diamond cubic Si (space group Fd3̄m), interstitial Tc, charge -1, spin 1, about Td symmetry, nucleus: Si with 4 Si at 2.31 to 2.36 Å, 4.77 Å from the atom with the most spin, mean of 4 alike by PBEsol on HSE06 geometries (remark: sensitive to the k-mesh; the isotropic part lacks core polarization) => isotropic part of the ²⁹Si hyperfine tensor 3.94 MHz, anisotropic ²⁹Si hyperfine constant b (A∥ = a + 2b) 0.08 MHz